Computed values

- 4H-SiC, vanadium at the silicon position adjacent to a fluorine interstitial defect, 4H host, defect with charge +2 and Cs point-group symmetry: HSE06 at r2SCAN's lattice length of the defect's F-C bond 1.435 angstrom